First-principles data

1. hexagonal Co3 Mn2 Y1 (space group P6/mmm), transition: Curie: PBE force theorem, mean field mean-field Curie temperature by the force theorem 835 K
2. monoclinic Cr1 Na2 O6 Tc1 (space group P2₁/c): r2SCAN+U largest atomic moment 2.09 μB, magnetisation 0.00 T, size of the spin polarisation at Fermi level 0.0 %, lead of parallel spins over the best other order -137 meV per magnetic atom